Simulation summary

r²SCAN with HSE06 band edges gives rhodium incorporated on the tantalum sublattice in orthorhombic tritantalum pentanitride (site 8f (6 × N, mean bond length 2.09 Å)) (remark: less sure for a partly filled d or f shell; a charge may not be stable) a (5+/4+) level relative to the valence band maximum of 0.35 eV, a (5+/4+) level's depth below the conduction band minimum of 1.92 eV, a (4+/3+) level relative to the valence band maximum of 0.55 eV, a (4+/3+) level's depth below the conduction band minimum of 1.72 eV, a (3+/2+) level relative to the valence band maximum of 0.68 eV and a (3+/2+) level's depth below the conduction band minimum of 1.59 eV. r²SCAN gives a vacancy of C in 3C-SiC (F-43m) (net spin 1 μB at charge +1 and 0 μB at charge 0) (remark: this method missed its lab check) a (1+/0) level relative to the valence band maximum of 1.53 eV and a (1+/0) level's depth below the conduction band minimum of 0.20 eV. DD-RSH-CAM predicts that Ba on Mg's site in MgZn7Se8 (F-43m) (an ordered alloy) (remark: a charge may not be stable) has a (2+/1+) level relative to the valence band maximum of 0.13 eV and a (2+/1+) level's depth below the conduction band minimum of 3.07 eV. DD-RSH-CAM gives Pt on In's site in InAl3As4 (P-43m) (an ordered alloy) (remark: spin-orbit coupling matters here, and is left out; less sure for a partly filled d or f shell; a charge may not be stable) a (2+/1+) level relative to the valence band maximum of 0.00 eV, a (2+/1+) level's depth below the conduction band minimum of 2.26 eV, a (2-/3-) level relative to the valence band maximum of 2.20 eV and a (2-/3-) level's depth below the conduction band minimum of 0.06 eV.